{"compound": "free-standing (001) slab of monoclinic (P21/c) ZrO2 with 6 cation layers", "system": "(2×1) slab cell, clean, 2 Ga-for-Zr substitution and 1 V_O per 54 Å² surface unit cell, dopants at the slab centre", "method": "r²SCAN+rVV10", "remark": "not checked against measurements; the doped film is only metastable", "⟨ECoN⟩ of Ga": 4.25, "average Ga–ligand distance in the first coordination shell [Å]": 1.909, "mean QTAIM charge of Ga [e]": 1.94, "distance between the two closest Ga atoms [Å]": 3.43, "minimum Ga–oxygen vacancy separation [Å]": 2.10, "avg. bond-vector change (far from dopants) [Å]": 0.14}
{"compound": "amorphous oxide with a metal composition of In:Ga:Zn = 2:3:1", "system": "O atom (bonded to 2 In and 1 Ga; 2.74 Å from the defect) at interstitial H (charge +1; as a hydroxyl; nearest metals Ga at 2.5 Å, In at 2.7 Å, In at 2.9 Å, Zn at 3.1 Å and Ga at 3.1 Å)", "method": "LAK on r²SCAN geometries", "remark": "such values missed their lab check; a learned potential made the glass", "C_Q(¹⁷O) [MHz]": -3.22}
{"compound": "HfZrO4", "space_group": "Pc", "system": "Ta incorporated on the Hf sublattice, polar orthorhombic phase, Hf and Zr in alternate (001) planes, charge -1, spin 1, about C1 symmetry, nucleus: Zr with 7 O at 2.05 to 2.33 Å, 3.36 Å from the atom with the most spin", "method": "r²SCAN on HSE06 geometries", "remark": "hardly checked against measurements for such a metal; the isotropic part is numerically unsure by about 3 MHz; the isotropic part lacks core polarization; in a test radical the isotropic part was over 25% off the all-electron value", "a_iso(⁹¹Zr) [MHz]": 5.05}
{"compound": "C2H5 adsorbed on Mo(110) already carrying 8.9 Cl adatoms per square nanometre", "system": "slab area 1.12 × 10⁻¹⁴ cm² per cell", "method": "rev-vdW-DF2", "shortest interfacial C–Mo bond, adsorbate C to surface Mo [Å]": 2.34, "shortest interfacial H–Mo bond, adsorbate H to surface Mo [Å]": 2.12, "longest intra-adsorbate C-H bond length [Å]": 1.13, "C–C bond length in the adsorbate [Å]": 1.54}
{"compound": "SiO2 on Si0.75Ge0.25(001) coherently strained to Si", "system": "Si dangling bond (backed by two Si and one Ge, a centre of the Pb family) near the interface, 0.9 Å into the Si0.75Ge0.25 from interface 1, total charge 0, reaction: Si-F + H2O → Si-OH + HF", "method": "r²SCAN + harmonic transition-state theory", "remark": "one path at one site in one model; the reactants have a lower arrangement; only H's modes are counted, with one too many at the saddle; no tunnelling; not checked against measurements", "H/D KIE for the forward step at 125 °C": 2.3, "H/D KIE for the forward step at 400 °C": 1.6}
{"compound": "monoclinic ZrO2", "space_group": "P21/c", "system": "Ge on Zr's site next to Sr on Zr's site, in its lowest form at each charge", "method": "hybrid DFT (HSE06)", "remark": "not checked against measurements", "lowest principal value of the elastic dipole tensor for q = -2, EF = E_VBM (positive = expansive) [eV]": 1.4, "intermediate principal value of the elastic dipole tensor (positive = expansive) for charge state -2, Fermi level at the VBM [eV]": 7.6, "largest eigenvalue of the defect force-dipole tensor at charge -2, with the Fermi level at the valence band edge (positive when the defect expands the lattice) [eV]": 23.0}
{"compound": "amorphous In-Zn-O with In:Zn = 1:3", "system": "Zn atom (bonded to 3 O; 3.85 Å from the defect) at interstitial H (charge -1; as H on metal; nearest metals Zn at 1.6 Å, In at 1.9 Å, Zn at 2.4 Å, Zn at 3.1 Å and Zn at 3.4 Å)", "method": "HSE06 on r²SCAN geometries", "remark": "such values missed their lab check; a learned potential made the glass; usually not the lowest form at this charge", "C_Q (e²qQ/h) of ⁶⁷Zn [MHz]": 45.5}
{"compound": "4H-SiC", "system": "B incorporated on the Si sublattice neighboring Al incorporated on the Si sublattice, 4H polytype, charge 0, on the Si site with 4 C at 1.88 to 1.89 Å and the Si site with 4 C at 1.89 to 1.90 Å, atom: C with 1 B at 1.60 Å, 2 Si at 1.88 Å and 1 Al at 2.05 Å, 1.6 Å from the defect", "method": "PBEsol ΔSCF on r²SCAN geometries", "remark": "such values missed their lab check; less sure, as charge may have moved towards the hole", "C 1s core-level shift relative to the same site in the perfect crystal [eV]": -0.47, "C 1s binding energy minus its site-averaged value in the defect-free lattice [eV]": -0.49}
{"compound": "Fe interstitial inside the layer of free-standing monolayer 1T-PtSe2", "method": "r²SCAN+rVV10", "q at EF = E_VBM + Eg/2 [e]": 0.00}
{"compound": "zinc-blende GaAs", "space_group": "F-43m", "system": "Re on Ga's site, in its lowest form at each charge", "method": "hybrid DFT (HSE06)", "principal value of the isotropic elastic dipole tensor, P, for q = +1 and EF = E_VBM (positive = expansive) [eV]": 0.6}
{"compound": "interstitial H in amorphous In-W-Zn oxide (In:W:Zn = 3:1:2)", "system": "charge -1, with H bonded to Zn at 1.64 Å, In at 2.06 Å, and 2.63 Å from the nearest O", "method": "DFT (r2SCAN)", "remark": "a learned potential made the glass; this method's wavenumbers just missed their lab check", "highest harmonic vibrational frequency of H [cm-1]": 1474, "H Bader charge [e]": -0.41}
{"compound": "the reaction Al(C2H5)3* → Al(C2H5)2* + C2H5* on Al-terminated Al3Ta(110) precovered with 17.2 Al per nm²", "system": "1.4 nm² cell", "method": "harmonic transition-state theory on rev-vdW-DF2", "remark": "this method missed its lab check on clean surfaces' barriers; the surface itself rearranges; may be too fast, as any rise to the separated fragments isn't counted", "base-10 logarithm of the forward reaction rate constant in s⁻¹ at 200 °C": 10.0, "base-10 logarithm of the forward reaction rate constant in s⁻¹ at 300 °C": 10.4, "base-10 logarithm of the forward reaction rate constant in s⁻¹ at 400 °C": 10.7, "log10 of the fraction of gas-phase collisions with the surface that lead to reaction at 300 °C": -0.1}
{"compound": "GaSb", "space_group": "F-43m", "system": "C substituting for Sb at the Ga core of a 30° Shockley partial, Burgers vector 1/6⟨112⟩, line along ⟨110⟩, glide plane (111), core structure: glide set, with its core atoms paired along the line, one defect per 17.3 Å of line", "method": "DFT (r2SCAN)", "nearest-neighbour distance of C in the bulk, charge state -1 [Å]": 2.07, "Löwdin atomic charge on C in the bulk (q = -1) [e]": -0.71}
{"compound": "tetragonal HfO2:Sc,P (P42/nmc, 6.25% Sc and 6.25% P relative to all cations)", "system": "fully relaxed, single Hf28Sc2P2O64 SQS", "method": "DFT (LDA)", "remark": "the same calculation in r2SCAN+rVV10 missed its lab check; the tetragonal cell is distorted, and is tetragonal only on average", "energy relative to the polar orthorhombic Pca2_1 phase [meV per formula unit]": -80.1}
{"compound": "Be-substituted wurtzite ZnO (8.33% cation-site substitution)", "system": "(0001) epitaxial film, +3% biaxial strain, alloy modeled by one Zn44Be4O48 SQS", "method": "HSE06 on r²SCAN+rVV10 geometries", "remark": "this method missed its lab check", "theoretical band gap (counting any defect levels) [eV]": 2.8}
{"compound": "reaction TiCpCl3* + H* → TiCpCl2* + HCl* on N/Ti-terminated TiN(100)", "method": "rev-vdW-DF2", "remark": "this method missed its lab check; an adsorbed state has a lower form, perhaps behind a barrier; only an estimate, as no saddle converged; a reactant or product has no intact minimum", "E_act vs. separately adsorbed reactants [eV]": 0.64}
{"compound": "a free-standing (101) film of 6 cation layers cut from tetragonal (P42/nmc) HfO2", "system": "indexed on a 3.6 × 3.6 × 5.2 Å cell, with 2 H2O taken up on each face, doped with 1 Ti for Hf per 45 Å² cell, dopants in the outermost cation layer at the face with the lower vacuum level before doping", "method": "r²SCAN+rVV10", "remark": "not checked against measurements; includes the doped film's leaving its phase", "E_sol vs. TiO2 (rutile, consumed) and HfO2 (monoclinic, released) [eV per Ti]": -0.400}
{"compound": "the reaction 3 MoO2Cl2(g) + (CH3)3CNH2(g) → MoN(s) + 2 MoOCl3(g) + 4 CO(g) + 11/2 H2(g)", "method": "rev-vdW-DF2", "remark": "this method missed its lab check, putting depositions too far uphill", "electronic contribution to the reaction energy [eV]": 8.78, "ΔrG at 200 °C, pi = 1 bar for every gas [eV]": 2.43, "ΔrG at 300 °C, pi = 1 bar for every gas [eV]": 1.39, "ΔrG at 400 °C, pi = 1 bar for every gas [eV]": 0.33}
{"compound": "wurtzite GaN", "space_group": "P63mc", "system": "Fe on Ga's site next to interstitial Be, in its lowest form at each charge", "method": "DD-r²SCAN", "remark": "not checked against measurements", "Ω_rel at q = 0 [Å^3]": 10.6, "biaxial strain coefficient of the formation energy, (001) plane, tensile strain positive, charge state q = 0 [meV/%]": -223, "strain sensitivity of the defect formation energy under [100] uniaxial tensile stress, signed minimum over orientations (q = 0) [meV/%]": -76, "strain derivative of the defect formation energy for uniaxial stress along [100] (tensile strain positive), charge state 0, maximum over defect orientations [meV/%]": -73}
{"compound": "amorphous Ga-Zn-O with Ga:Zn = 2:1", "system": "O atom (bonded to 3 Ga; 3.39 Å from the defect) at an O vacancy holding one H (charge +1; as H on metal; the missing O was bonded to 3 Ga; nearest metals Ga at 1.8 Å, Ga at 1.9 Å, Ga at 2.9 Å, Ga at 3.5 Å and Zn at 3.5 Å)", "method": "LAK on r²SCAN geometries", "remark": "such values missed their lab check; a learned potential made the glass", "C_Q(¹⁷O) [MHz]": 2.72}
{"compound": "N2H4 adsorbed on Ru(0001) precovered with 2.0 tmm per nm²", "system": "1.02 nm² cell, tmm: trimethylenemethane", "method": "rev-vdW-DF2", "remark": "this method missed its lab check on clean surfaces", "binding energy to the surface (negative if bound) [eV]": -1.33, "ΔE_ads relative to the clean surface (positive = weaker adsorption) [eV]": 0.41}
{"compound": "alpha-quartz GeO2", "system": "missing Ge atom neighboring F incorporated on the O sublattice, charge -1, atom: F with 1 Ge at 1.72 Å, part of the defect", "method": "PBEsol ΔSCF on r²SCAN geometries", "remark": "such values missed their lab check, which had only other elements", "F 1s binding energy minus that of fluorine substituting for oxygen in charge state +1 [eV]": -2.99}
{"compound": "amorphous SiO2 with 4.1 OH per nm²", "system": "band of the symmetric C-H stretch of CH3 bonded to O (one mode per cell) at the reacting site after the step O-H* + SiMe3(OMe) → O-SiMe2(OMe)* + CH4, 1.5 nm² cell", "method": "DFT-PBEsol", "remark": "not checked against measurements; one small patch, and a learned potential made the glass; the product may have lower forms; rough, from few k-points", "infrared band strength per cell, summed over the two in-plane axes [km/mol]": 32}
{"compound": "ScAl7N8", "space_group": "Cm", "system": "Pd on Sc's site, an ordered alloy, with the pure elements as reservoirs", "method": "hybrid DFT (HSE06)", "remark": "a hybrid suits this metal reservoir poorly; not checked against measurements", "formation energy (charge -2, Fermi level at VBM) [eV]": 13.54, "formation energy (charge -3, Fermi level at VBM) [eV]": 17.97}